1. monoclinic HfO2 [P21/c], substitutional S impurity at the O site next to a substitutional Nb impurity at the Hf site, charge 0, spin 1/2, on the O site with 3 Hf at a mean 2.08 Å, about C1 symmetry, nucleus: Hf with 7 O at 2.04 to 2.23 Å, 3.49 Å from the atom with the most spin: HSE06 integrated spin magnetization in the atom's Voronoi volume 0.003 electrons, integrated d spin density inside the atomic PAW sphere 0.003 electrons
2. diamond cubic Si [Fd-3m], Pt on Si's site next to Te on Si's site, charge +1, spin 1/2, about Cs symmetry, nucleus: Si with 4 Si at 2.35 to 2.37 Å, 5.97 Å from the atom with the most spin, mean of 2 alike: r2SCAN on HSE06 geometries integrated spin magnetization in the atom's Voronoi volume 0.022 electrons
3. HfZrO4 [Pc], F on O's site next to F on O's site, polar orthorhombic phase, Hf and Zr in alternate (001) planes, charge +1, spin 1/2, on the O site with 1 Hf and 2 Zr at a mean 2.11 Å and the O site with 2 Hf and 1 Zr at a mean 2.11 Å, about C1 symmetry, nucleus: Hf with 7 O at 2.06 to 2.32 Å, 3.27 Å from the atom with the most spin: PBEsol on HSE06 geometries (remark: this charge is never the stable one) integrated spin magnetization in the atom's Voronoi volume 0.068 electrons
4. 4H-SiC [P63mc], Si on C's site next to Ti on Si's site, 4H polytype, charge -1, spin 1/2, on the quasi-cubic site of C and the quasi-cubic site of Si, about Cs symmetry, nucleus: Si with 3 C at 1.88 to 1.89 Å and 1 Si at 2.17 Å, 3.82 Å from the atom with the most spin, mean of 2 alike: DD-PBE0 on HSE06 geometries integrated spin magnetization in the atom's Voronoi volume 0.008 electrons
5. zinc-blende GaP [F-43m], Hf on Ga's site, charge -1, spin 1, about C3v symmetry, nucleus: Ga with 4 P at 2.34 to 2.37 Å, 3.91 Å from the atom with the most spin, mean of 3 alike: DD-PBE0 on HSE06 geometries integrated spin magnetization in the atom's Voronoi volume 0.023 electrons
6. monoclinic ZrO2 [P21/c], W on Zr's site, charge 0, spin 1, about C1 symmetry, nucleus: Zr with 7 O at 2.06 to 2.26 Å, 3.45 Å from the atom with the most spin: r2SCAN on HSE06 geometries integrated spin magnetization in the atom's Voronoi volume 0.008 electrons
7. MgO [Fm-3m], substitutional Tc impurity at the Mg site, charge +2, spin 3/2, about Oh symmetry, nucleus: Tc with 6 O at 2.02 Å, part of the defect and with the most spin: PBEsol on HSE06 geometries integrated spin magnetization in the atom's Voronoi volume 2.196 electrons
8. zircon-type HfO4Si, substitutional P impurity at the Si site next to a substitutional F impurity at the O site, charge -1, spin 1/2, about C1 symmetry, nucleus: P with 3 O at 1.66 to 1.78 Å and 1 Si at 2.45 Å, part of the defect and with the most spin: DD-PBE0 on HSE06 geometries (remark: this charge is never the stable one) integrated spin magnetization in the atom's Voronoi volume 0.513 electrons
9. α-Ge, Ge vacancy next to a substitutional As dopant, at the measured lattice, charge -2, spin 1/2, about Cs symmetry, nucleus: Ge with 4 Ge at 2.46 to 2.53 Å, 2.53 Å from the atom with the most spin, mean of 2 alike: PBEsol on HSE06 geometries (remark: probably depends on the cell's size; sensitive to the k-mesh) integrated spin magnetization in the atom's Voronoi volume 0.052 electrons